First-principles data

Compound; Space group; Case; Functional; Calculated band gap [eV]; measured
AsS2; C2/m, #12; uniaxial strain ∥ [010]: +2%; evGW0@PBEsol; 1.4; -
La3Zn4Si2; P-62m, #189; -; HSEsol+SOC; 0.0; -
Sr2CuO2I; R-3m, #166; -; TASK; 3.4; -
MnF2; I4/mmm; -; HISS; 6.5; MnF2 (rutile, P42/mnm): band gap 9.0 eV
HfWSe4; P-3m1, #164; -; vdW-DF3-opt2; 0.0; -
ScNi2; Fd-3m; +2% uniaxial strain along [001]; HSE; 0.0; -
LiFe2B2; I4/mmm, #139; -; HISS; 0.0; -
YPd4Cu2Si; R-3m, #166; -1.5% equibiaxial strain in (0001); HSE; 0.0; -
PbGe3C2; P3m1, #156; -; M06-SX; 0.0; -
CuGa2Te4; P-42m, #111; -; HSE; 0.0; -
CoPd3; R-3m, #166; at p = 15 GPa; HSE; 0.0; -
TiZr2S5Se; Cm, #8; -; HSE06+D3(BJ); 1.2; -
LiMoPO; Pmma, #51; -; HSE; 0.0; -
Ni3AuSn2Sb; Cm, #8; +2% equibiaxial strain in (001); HSE; 0.0; -
RhPt8; I4/mmm, #139; uniaxial strain ∥ [001]: -1.5%; GGA-PBEsol; 0.0; -
Hf6Sb2As; P-62m; -; HISS+SOC; 0.0; -
HgTeSe2; C2/m, #12; -; vdW-DF3-opt2; 0.2; -
EuAgTeF; P4/nmm, #129; -; HSE; 1.9; -
Fe3Ge; Pm-3m, #221; +2% axial strain along [001] at fixed cross-section; GGA-PBEsol; 0.0; -
Se2Br; C2/m, #12; -; HSE06+D3(BJ); 1.1; -
K2MgCoH6; P-3m1, #164; at p = 2.5 GPa; HSE; 0.0; -
Co3Ga2In2; R-3m, #166; +0.75% equibiaxial strain in (10-10); GGA-PBEsol; 0.0; -
TaAs2 (tantalum diarsenide); C2/m, #12; -; SOGGA; 0.0; -
MgTi3Ir2NiIn2; Amm2, #38; -; GGA-PBEsol; 0.0; -